DFT results

r2SCAN predicts that Rb2PdClF2Br (Amm2) (remark: doubtful) has an electron effective mass of 0.90 electron masses.

PBEsol+U gives KAlF2Cl2 (P4/mmm) an electron effective mass of 0.42 electron masses.